First-principles data

rev-vdW-DF2 gives CH3N(CH)CH3(ads) → N(CH3)2(ads) + CH(ads) on Al/Cu-terminated θ CuAl2(101) (remark: not checked against measurements) a reaction energy (each species adsorbed separately) of -0.52 eV.
collision-limit rate theory on ωB97M-V//ωB97X-D3(BJ) predicts that the gas-phase ligand-exchange reaction HfHI3 + AlH3 → HfH2I2 + AlH2I (remark: not checked against measurements; no saddle was found, and the real rate may be far lower; the pair may be trapped as a complex) has a log10 of an upper bound on the rate constant in cm³ molecule⁻¹ s⁻¹ (100 °C, high-pressure limit) of -14.2, a log10 of an upper bound on the rate constant in cm³ molecule⁻¹ s⁻¹ (200 °C, high-pressure limit) of -12.8, a log10 of an upper bound on the rate constant in cm³ molecule⁻¹ s⁻¹ (300 °C, high-pressure limit) of -11.9 and a log10 of an upper bound on the rate constant in cm³ molecule⁻¹ s⁻¹ (400 °C, high-pressure limit) of -11.2.
DFT (r2SCAN) predicts that As substituting for Si at the tetragonal MoSi2(110)/N-terminated WC-type TaN(0001) coincidence interface (area per solute 0.71 nm², supercell with 4:9 surface cells, rotation angle 0.1°, in-plane strains in TaN of 2.8% and 2.5%) (remark: this method missed its lab check; an idealized interface, with no sites tried inside the TaN; the host has moments that may be an artifact; the fracture surfaces are metastable) has a Rice-Wang change in the work of separation per solute atom (negative if embrittling) (solute on the MoSi2 fracture surface) of -1.36 eV and a change in the work of separation per area (solute on the MoSi2 fracture surface) of -0.31 J/m².
PBEsol ΔSCF on r2SCAN+rVV10 geometries gives a C atom (bonded to O and W; one of 6 alike) of intact adsorbed W(CO)6 on clean anatase TiO2(101) surface (surface concentration Γ = 0.86 nm⁻²) (remark: its lab check passed, but had no case like this) a core-level C 1s binding energy (from the vacuum level of the adsorbate-free surface, calibrated to one measured line) of 293.12 eV.
DFT (r2SCAN) predicts that O interstitial near the o-Hf0.5Zr0.5O2(100)/a-SiO2 interface (1.3 Å into the amorphous SiO2 from interface 1, bonded to 1 O + 1 Si at charge 0, bonded to 1 Hf + 1 Si at charge -2, Fermi level at the VBM of orthorhombic Hf0.5Zr0.5O2, against O2 molecules) (remark: one site in one model; not checked against measurements) has a formation energy (charge 0) of 0.87 eV, a formation energy (charge -1) of 2.63 eV and a formation energy (charge -2) of 3.47 eV.
rev-vdW-DF2 on r2SCAN+rVV10 geometries gives the reaction Si-H + HCl → Si-Cl + H2 of one molecule with one Si-H bond in silicon-rich hydrogenated amorphous silicon nitride (SiN:H) with 13% H (modelled as Si52N56H16) (at one 1.48 Å bond picked for a low transition state, with the attacked Si bonded to 1 H and 3 N, and the leaving H to 1 Si) (remark: not checked against measurements; the glass is a bond-switching model) an energy of the molecule beside the bond before it reacts (relative to the free gas and the empty glass) of -0.34 eV.
DFT (PBEsol) gives Sn segregant at the Σ3 (111)[1-10] STGB in bcc W (one segregated atom for every 0.70 nm² of boundary) (remark: the same calculation in r2SCAN missed its lab check) a segregation energy from a substitutional site in bulk W (negative if bound) (most stable site) of -1.51 eV.
ωB97X-D3(BJ) gives the gas-phase conversion of Ru(NH2)F4 to Ru(NH2)2F3 via protonolysis by NH3 with release of HF a Ru-F distance (reacting bond in the first reactant) of 1.90 Å, a Ru-F Mayer bond order (reacting bond in the first reactant) of 0.80, a Hirshfeld charge on the Ru in the first reactant of 0.88 e, a H-N distance (reacting bond in the second reactant) of 1.01 Å and a H-N Mayer bond order (reacting bond in the second reactant) of 1.00.
DFT (PBEsol) gives Mo diffusion along the (11-22)[1-100] symmetric tilt grain boundary in hcp Ru (remark: the same calculation in r2SCAN missed its lab check) a migration barrier of the pair of substitutional Mo and a vacancy on Ru sites (along [1-100]) of 2.15 eV and a migration barrier of the pair of substitutional Mo and a vacancy on Ru sites (along [11-2-3]) of 1.39 eV.
r2SCAN+rVV10 gives the band of the antisymmetric deformation of GeH3 bonded to Si (mixed with the antisymmetric deformation of GeH3 bonded to Ge; 2 modes per cell) at the reacting site after the step Ge2H6(g) → GeH3* + GeH3* (at the two atoms of one dimer (bare Si and bare Ge)) on otherwise H-covered Si(001)-2×1 (2.4 nm² cell) (remark: the product may have lower forms) a share of the named motion in the band of 56 %.
ωB97M-V/SMD//B3LYP-D4 predicts that the cleavage of the Ti–O bond by aqueous F⁻ in the Ti(OH)3-OTi(OH)3 cluster model of TiO2 (1 explicit waters added, 1 mol/L etchant, incoming group attaches to the metal first) (remark: this method missed its lab check; the metal has fewer neighbors than in many solids, so may react far more easily than its film; the metal may hold too few waters; with so few waters the barrier may be far off; ωB97M-V's barriers on metals are below measured ones; forms with a further bridge, which can be much lower, were left out) has a Gibbs energy barrier at 25 °C (largest rise from the reactants or any minimum reached first) of 41.8 kJ/mol and a log10 of the Eyring rate per bond in s⁻¹ (25 °C, 1 mol/L of etchant) of 5.5.
DFT (LDA) gives polar orthorhombic (Pca21) Hf0.5Zr0.5O2 with Mg on 6.25% of the cation sites and W on 6.25% of the cation sites (stress-free, one quasi-random Hf14Zr14Mg2W2O64 cell, uniform polarization reversal through the tetragonal structure) (remark: the same calculation in r2SCAN+rVV10 missed its lab check; the tetragonal structure is distorted; real films switch at far lower fields) an intrinsic coercive field from the path's steepest slope (forward) of 12.8 MV/cm and an intrinsic coercive field from the path's steepest slope (backward) of 12.7 MV/cm.